First-principles data

monoclinic TlLaS2O6 (space group C2/c) by DFT (r2SCAN) -> nearest-neighbour bond length d(S–O) 1.52 Å, nearest-neighbour bond length d(La–O) 2.45 Å, nearest-neighbour bond length d(Tl–O) 2.87 Å
BaV3O8 (space group P-1) by r2SCAN+U -> CBM effective mass 4.50 mₑ
orthorhombic Pu2Cs2F7 (space group Cmmm) by DFT (r2SCAN) -> net magnetization 0.54 T, spin polarization at the Fermi level 98 %
monoclinic YLaNBr3 (space group C2/m) by r2SCAN+rVV10 -> CBM effective mass 1.60 mₑ